According to MVS, neutral Li_{Mn} in LiZrMn2Se6 (P-3m1, #164) (30-atom supercell) has a N(E) within ~0.4 eV of EF of 0.310 states/eV per atom, a spin polarization near the Fermi level of 76.25 %, a net μ_spin per cell of 15.02 Bohr magnetons and a largest single-site spin moment (m_max) of 3.919 Bohr magnetons.
According to HSEsol, Ta_{Hf} in HfIrRhSn (I-4m2, #119) (1 out of 8) has a N(E) within ~0.4 eV of EF of 0.275 states/eV per atom.
At the HSE12s level, AgCu19 (P-1, #2) shows a N(E) within ~0.4 eV of EF of 0.218 states/eV per atom.
At the DFT (PBEsol) level, neutral V_{Se} in CaLaSe2 (I4_1/amd, #141) (32-atom supercell) shows a N(E) within ~0.4 eV of EF of 0.447 states/eV per atom.